Calculated properties

Formula; Symmetry; System; Theory; Remark; Result
LaIr; P63/mmc; Y substituting for La, 1 in 16; HSE06 hybrid DFT; -; near-Fermi-level density of states (DOS, window half-width ≈ 0.4 eV) 0.334 states/eV per atom
Ti4CP2N; P-3m1; Sb substituting for P, 1 in 8; mBEEF; -; near-Fermi-level density of states (DOS, window half-width ≈ 0.4 eV) 0.412 states/eV per atom
cubic Ni4MnCe; F-43m; -; TASK; doubtful; "near-Fermi-level density of states (DOS, window half-width ≈ 0.4 eV) 0.730 states/eV per atom; spin polarization ratio near the Fermi energy -53.33 %; maximum local spin moment 4.208 μ_B"
cubic AlCoMoTi; F-43m; Nb_Ti, dopant: Nb, 12.5%; DFT-LDA; -; "near-Fermi-level density of states (DOS, window half-width ≈ 0.4 eV) 1.449 states/eV per atom; spin polarization ratio near the Fermi energy 1.43 %; net spin magnetic moment per cell 10.31 μ_B; maximum local spin moment 0.672 μ_B"